Calculated properties

LiBeSb (space group P63mc); DFT (r2SCAN); root-mean-square displacement of Li along one axis at 0 K 0.099 Å; root-mean-square displacement of Be along one axis at 0 K 0.071 Å; root-mean-square displacement of Sb along one axis at 0 K 0.036 Å
PbZnF6 (space group R-3); DFT (r2SCAN); root-mean-square displacement of Pb along one axis at 0 K 0.033 Å; root-mean-square displacement of Zn along one axis at 0 K 0.044 Å; root-mean-square displacement of F along one axis at 0 K 0.068 Å
Li2BaMg(PO4)2 (space group P-3); DFT (r2SCAN); root-mean-square displacement of Li along one axis at 0 K 0.086 Å; root-mean-square displacement of Ba along one axis at 0 K 0.035 Å; root-mean-square displacement of Mg along one axis at 0 K 0.051 Å; root-mean-square displacement of P along one axis at 0 K 0.039 Å; root-mean-square displacement of O along one axis at 0 K 0.056 Å
Sr2Cu2TeO6Br2 (space group P21/c); DFT (r2SCAN); root-mean-square displacement of Sr along one axis at 0 K 0.046 Å; root-mean-square displacement of Cu along one axis at 0 K 0.041 Å; root-mean-square displacement of Te along one axis at 0 K 0.030 Å; root-mean-square displacement of Br along one axis at 0 K 0.052 Å; root-mean-square displacement of O along one axis at 0 K 0.055 Å
NaNdO2 (space group I41/amd); DFT (r2SCAN); root-mean-square displacement of Na along one axis at 0 K 0.072 Å; root-mean-square displacement of Nd along one axis at 0 K 0.032 Å; root-mean-square displacement of O along one axis at 0 K 0.059 Å
Tl2TeI2Cl4 (space group I4/m); r²SCAN+rVV10; root-mean-square displacement of Tl along one axis at 0 K 0.054 Å; root-mean-square displacement of Te along one axis at 0 K 0.042 Å; root-mean-square displacement of I along one axis at 0 K 0.050 Å; root-mean-square displacement of Cl along one axis at 0 K 0.070 Å
rubidium trisulfide (space group Cmc21); r²SCAN+rVV10; root-mean-square displacement of Rb along one axis at 0 K 0.055 Å; root-mean-square displacement of S along one axis at 0 K 0.063 Å
Sc3SnC (space group Pm-3m); DFT (r2SCAN); root-mean-square displacement of Sc along one axis at 0 K 0.044 Å; root-mean-square displacement of Sn along one axis at 0 K 0.036 Å; root-mean-square displacement of C along one axis at 0 K 0.055 Å
LaInTeO6 (space group P-31c); DFT (r2SCAN); root-mean-square displacement of La along one axis at 0 K 0.035 Å; root-mean-square displacement of In along one axis at 0 K 0.034 Å; root-mean-square displacement of Te along one axis at 0 K 0.029 Å; root-mean-square displacement of O along one axis at 0 K 0.057 Å
Tl4PbI6 (space group Pbam); r²SCAN+rVV10; root-mean-square displacement of Tl along one axis at 0 K 0.050 Å; root-mean-square displacement of Pb along one axis at 0 K 0.043 Å; root-mean-square displacement of I along one axis at 0 K 0.049 Å
NASICON-type sodium zirconium arsenate; DFT (r2SCAN); root-mean-square displacement of Na along one axis at 0 K 0.078 Å; root-mean-square displacement of Zr along one axis at 0 K 0.034 Å; root-mean-square displacement of As along one axis at 0 K 0.036 Å; root-mean-square displacement of O along one axis at 0 K 0.066 Å
Mg3BN3 (space group P63/m); DFT (r2SCAN); root-mean-square displacement of Mg along one axis at 0 K 0.050 Å; root-mean-square displacement of B along one axis at 0 K 0.051 Å; root-mean-square displacement of N along one axis at 0 K 0.051 Å
strontium zinc oxysulfide (space group P63mc); DFT (r2SCAN); root-mean-square displacement of Sr along one axis at 0 K 0.043 Å; root-mean-square displacement of Zn along one axis at 0 K 0.047 Å; root-mean-square displacement of O along one axis at 0 K 0.058 Å; root-mean-square displacement of S along one axis at 0 K 0.052 Å
Mg3Pt2Al (space group Fd-3m); DFT (r2SCAN); root-mean-square displacement of Mg along one axis at 0 K 0.057 Å; root-mean-square displacement of Pt along one axis at 0 K 0.032 Å; root-mean-square displacement of Al along one axis at 0 K 0.050 Å
Sr2B2O5 (space group P21/c); DFT (r2SCAN); root-mean-square displacement of Sr along one axis at 0 K 0.041 Å; root-mean-square displacement of B along one axis at 0 K 0.055 Å; root-mean-square displacement of O along one axis at 0 K 0.062 Å
Ba2MgH6 (space group P-3m1); DFT (r2SCAN); root-mean-square displacement of Ba along one axis at 0 K 0.039 Å; root-mean-square displacement of Mg along one axis at 0 K 0.058 Å; root-mean-square displacement of H along one axis at 0 K 0.149 Å
Hf5Al2C3 (space group R-3m); DFT (r2SCAN); root-mean-square displacement of Hf along one axis at 0 K 0.026 Å; root-mean-square displacement of Al along one axis at 0 K 0.060 Å; root-mean-square displacement of C along one axis at 0 K 0.050 Å
dicobalt carbide (space group Pnnm); DFT (r2SCAN); root-mean-square displacement of Co along one axis at 0 K 0.038 Å; root-mean-square displacement of C along one axis at 0 K 0.053 Å
Ba3Ta2O7 (space group I4/mmm); DFT (r2SCAN); root-mean-square displacement of Ba along one axis at 0 K 0.036 Å; root-mean-square displacement of Ta along one axis at 0 K 0.026 Å; root-mean-square displacement of O along one axis at 0 K 0.057 Å
Ca2P2Se6 (space group R-3); r²SCAN+rVV10; root-mean-square displacement of Ca along one axis at 0 K 0.056 Å; root-mean-square displacement of P along one axis at 0 K 0.047 Å; root-mean-square displacement of Se along one axis at 0 K 0.048 Å
Zn2OSe (space group I-42d); DFT (r2SCAN); root-mean-square displacement of Zn along one axis at 0 K 0.046 Å; root-mean-square displacement of O along one axis at 0 K 0.055 Å; root-mean-square displacement of Se along one axis at 0 K 0.041 Å
Mn3Al2Si3 (space group P-1); DFT (r2SCAN); root-mean-square displacement of Mn along one axis at 0 K 0.038 Å; root-mean-square displacement of Al along one axis at 0 K 0.054 Å; root-mean-square displacement of Si along one axis at 0 K 0.049 Å
Ba3NiSn2O9 (space group P-3m1); r²SCAN+U; root-mean-square displacement of Ba along one axis at 0 K 0.034 Å; root-mean-square displacement of Ni along one axis at 0 K 0.036 Å; root-mean-square displacement of Sn along one axis at 0 K 0.029 Å; root-mean-square displacement of O along one axis at 0 K 0.062 Å
SrZnCl4 (space group I41/a); r²SCAN+rVV10; root-mean-square displacement of Sr along one axis at 0 K 0.047 Å; root-mean-square displacement of Zn along one axis at 0 K 0.050 Å; root-mean-square displacement of Cl along one axis at 0 K 0.062 Å
JDF-L1 (Na2TiSi4O11·2H2O); DFT (r2SCAN); root-mean-square displacement of Na along one axis at 0 K 0.068 Å; root-mean-square displacement of Ti along one axis at 0 K 0.040 Å; root-mean-square displacement of H along one axis at 0 K 0.148 Å; root-mean-square displacement of Si along one axis at 0 K 0.043 Å; root-mean-square displacement of O along one axis at 0 K 0.069 Å
Bi4Ge3O12 (space group I-43d); DFT (r2SCAN); root-mean-square displacement of Bi along one axis at 0 K 0.032 Å; root-mean-square displacement of Ge along one axis at 0 K 0.036 Å; root-mean-square displacement of O along one axis at 0 K 0.063 Å
CsVI3 (space group P63/mmc); r²SCAN+U+rVV10; root-mean-square displacement of Cs along one axis at 0 K 0.057 Å; root-mean-square displacement of V along one axis at 0 K 0.050 Å; root-mean-square displacement of I along one axis at 0 K 0.047 Å
Cs3BiO3 (space group P213); r²SCAN+rVV10; root-mean-square displacement of Cs along one axis at 0 K 0.047 Å; root-mean-square displacement of Bi along one axis at 0 K 0.038 Å; root-mean-square displacement of O along one axis at 0 K 0.074 Å
AgZn2F5 (space group Cmcm); DFT (r2SCAN); root-mean-square displacement of Ag along one axis at 0 K 0.051 Å; root-mean-square displacement of Zn along one axis at 0 K 0.044 Å; root-mean-square displacement of F along one axis at 0 K 0.067 Å
Ba2Cu2SeSF2 (space group P4mm); DFT (r2SCAN); root-mean-square displacement of Ba along one axis at 0 K 0.038 Å; root-mean-square displacement of Cu along one axis at 0 K 0.063 Å; root-mean-square displacement of Se along one axis at 0 K 0.044 Å; root-mean-square displacement of S along one axis at 0 K 0.055 Å; root-mean-square displacement of F along one axis at 0 K 0.064 Å
Ba2Ir3O9 (space group I23); DFT (r2SCAN); root-mean-square displacement of Ba along one axis at 0 K 0.039 Å; root-mean-square displacement of Ir along one axis at 0 K 0.026 Å; root-mean-square displacement of O along one axis at 0 K 0.054 Å
SrAs2O6 (space group P-31m); DFT (r2SCAN); root-mean-square displacement of Sr along one axis at 0 K 0.040 Å; root-mean-square displacement of As along one axis at 0 K 0.033 Å; root-mean-square displacement of O along one axis at 0 K 0.052 Å